Calculated properties

According to GGA-PBEsol, Ni solute at the Σ5(210)[001] STGB in fcc Al (1 solute atom per 0.89 nm²) (remark: the same calculation in r2SCAN missed its lab check; may depend on the cell's size) has a segregation energy at the most stable site, relative to a substitutional site in bulk Al (negative = favorable segregation) of -1.00 eV.